OH/H-terminated Si(100)-(2×1) (one of each per dimer, all OH on the same side of the row) after replacement of 1.7 OH per nm² by Cl, recoil ejection of Cl from the surface, single trajectory, Cl bonded to 1 surface Si atom and 0.10 Å lower than the highest atom, given 5.115 eV of kinetic energy along the outward normal, 1.18 nm² supercell, T = 0 K
functional: r²SCAN molecular dynamics
ΔPE at 10.3 fs: 0.85 eV
ΔPE at 22.3 fs: 1.94 eV
ΔPE at 34.3 fs: 2.74 eV
ΔPE at 50.8 fs: 3.47 eV
ΔPE at 70.3 fs: 3.82 eV